formula; space group; case; functional; remark; b(¹⁸³W) (hyperfine tensor with A∥ = a + 2b) [MHz]
HfZrO₄; Pc; (V_O–W_Hf) defect complex, polar orthorhombic phase, Hf and Zr in alternate (001) planes, charge +3, spin 1/2, on the O site with 2 Hf and 2 Zr at a mean 2.19 Å, about C1 symmetry, nucleus: W with 6 O at 1.81 to 2.13 Å, part of the defect and with the most spin; HSE06; "transition-metal guests' couplings missed their lab check; the orbital term is left out, and may be large; the isotropic part lacks core polarization; in a test radical the isotropic part was over 25% off the all-electron value"; -35.3
monoclinic HfO₂; -; (W_Hf–S_O) defect complex, charge -1, spin 3/2, on the O site with 3 Hf at a mean 2.08 Å, about C1 symmetry, nucleus: W with 5 O at 2.02 to 2.20 Å and 1 S at 2.29 Å, part of the defect and with the most spin; PBEsol on HSE06 geometries; "transition-metal guests' couplings missed their lab check; the orbital term is left out, and may be large; the isotropic part lacks core polarization"; 2.14